Simulation summary

At the SevenNet-0+D3(BJ) (machine-learned potential) level, LuGeTe3 (P-31m) shows a lowest optical phonon at the zone centre (negative if imaginary) of 37.38 cm⁻¹.

At the r²SCAN level, Ge₂BiSbSe₅ (Cm) (-1% axial strain in the [100] direction) shows a lowest optical phonon at the zone centre (negative if imaginary) of -73.21 cm⁻¹.